Computed values

Formula & Case & Functional & Remark & Result \\
\hline
pristine W(110) & reaction Hf(NMe2)4 → C8H23HfN4* + H* (by C-H scission; Hf(NMe2)4 = tetrakis(dimethylamido)hafnium) at a full inhibitor layer of imidazole (bound by imidazole → C3H3N2* + ½ H2; 6.1 per nm²), 1.48 nm² supercell, gas pressure 10 Pa & transition-state theory on r2SCAN+rVV10 & not checked against measurements; from a constrained structure, not a true saddle; the final products' energy is unknown; the inhibitors move aside, over an unknown barrier; with estimated vibrations & log10 of the net rate per site in s⁻¹ at 150 °C, ignoring competing reactions -35.0; log10 of the net rate per site in s⁻¹ at 250 °C, ignoring competing reactions -29.6; log10 of the net rate per site in s⁻¹ at 350 °C, ignoring competing reactions -25.9 \\
Si(100)-(2×1), with one H on each dimer atom, carrying the product of Si-H* + MoCp2H2 → Si-MoH2(C5H5)* + CpH & reaction MoH2(C5H5)* + H2 → MoH3* + CpH, 1.18 nm² cell & r2SCAN+rVV10 & not checked against measurements; the precursor's own reaction is doubtful & final-state energy with products adsorbed, relative to reactants at infinite separation 0.21 eV; reaction energy including product desorption, relative to the separated reactants 3.08 eV; desorption energy of the gaseous by-product 2.87 eV \\
bare Cu(111) & (cyclopentadienyl)tris(dimethylamido)hafnium adsorbed on a full inhibitor layer of octylphosphonic acid (bound by OctPO3H2 → PC8H18O3* + ½ H2; 5.4 per nm²), less one molecule per cell,, 1.48 nm² cell & r2SCAN+rVV10 & not checked against measurements; the reference layer relaxed to a lower form & molecular adsorption energy, E(surface + molecule) − E(surface) − E(molecule) -0.61 eV \\
clean TiN(100) & reaction [C2H2N3]* + Mo(CO)6 → [C2H2N3]Mo(CO)5* + CO at a full inhibitor layer of 1,2,4-triazole (bound by triazole → C2H2N3* + ½ H2; 5.6 per nm²), 1.78 nm² of surface per supercell & r2SCAN+rVV10 & not checked against measurements & final-state energy with products adsorbed, relative to reactants at infinite separation -0.18 eV; reaction energy including product desorption, relative to the separated reactants 0.06 eV \\
bare amorphous HfO2 & reaction Mo(CO)6 → MoC6O6* (in which its C bonds to the surface's O), 1.19 nm² cell, gas at 10 Pa & transition-state theory on ωB97M-V//r2SCAN+rVV10 & r2SCAN+rVV10 missed its lab check on sticking probabilities; one patch of a glass that a learned potential made & log10 of the first-order rate constant for reaction of the adsorbed species, in s⁻¹, at 250 °C 6.7 \\
native cobalt oxide, modelled as wurtzite CoO(0001) with 5.7 bridging OH/nm² & tricarbonyl(trimethylenemethane)ruthenium adsorbed on a full inhibitor layer of 3-hexyne (bound by hexyne + H* → C6H11*; 2.8 per nm²), less one molecule per cell,, 1.40 nm² of surface per supercell & r2SCAN+rVV10 & not checked against measurements & molecular adsorption energy, E(surface + molecule) − E(surface) − E(molecule) -0.70 eV \\
pristine Ru(0001) & reaction [C4H9S]* + TiI4 → I* + [C4H9S]TiI3 at a full inhibitor layer of butanethiol (bound by BuSH → C4H9S* + ½ H2; 5.7 per nm²), 1.57 nm² supercell, gas pressure 10 Pa & transition-state theory on r2SCAN+rVV10 & not checked against measurements; a higher saddle may lie on the way; an inhibitor lifts off the surface, over an unknown barrier; from a constrained structure, not a true saddle; includes a rearrangement of the surface; the top may be a constrained point on the way into the layer; with estimated vibrations & log10 of the net rate per site in s⁻¹ at 250 °C, ignoring competing reactions -18.6; log10 of the net rate per site in s⁻¹ at 400 °C, ignoring competing reactions -14.7; log10 of the net rate per site in s⁻¹ at 550 °C, ignoring competing reactions -12.3 \\
pristine Rh(111) & reaction MoCl5 → MoCl4* + Cl* at a full inhibitor layer of (dimethylamino)trimethylsilane (bound by SiMe3(NMe2) → SiC5H14N* + ½ H2; 2.0 per nm²), less one molecule per cell,, 0.99 nm² of surface per supercell & r2SCAN+rVV10 & r2SCAN+rVV10's magnetism here may be an artefact & reacting Mo···Cl separation at the transition state 2.96 angstrom; reacting Mo···Rh separation at the transition state 2.82 angstrom; reacting Cl···Rh separation at the transition state 2.43 angstrom \\